DFT results

Formula, System, Method, Remark, Number of itinerant carriers in the host bands per dopant
heavily Mg-doped 4H-SiC (P6_3mc) with 2.78% substitution on the C sublattice (1.3×10²¹ cm⁻³), "periodic array of neutral dopants, site beside 4 Si (quasi-cubic), at the undoped r2SCAN lattice, site symmetry 1, no spin-orbit coupling", r2SCAN, "not checked against measurements; another form is close in energy, and other methods may prefer it; one dopant per cell can't show mixed charge states", 0.00
heavily Cd-doped 4H-SiC (P6_3mc) with 2.78% substitution on the Si sublattice (1.3×10²¹ cm⁻³), "periodic supercell, dopant charge state q = 0, h site next to 4 C, undoped r2SCAN cell parameters, site point group 3m, SOC not included", LAK on r2SCAN geometries, "not checked against measurements; another form is close in energy, and other methods may prefer it; one dopant per cell can't show mixed charge states", 0.00